Calculated properties

| Compound | Space group | Theory | Volume [Å³ per atom] |
|---|---|---|---|
| CoBTe<sub>3</sub> | P-3, no. 147 | r2SCAN+rVV10 | 23.0 |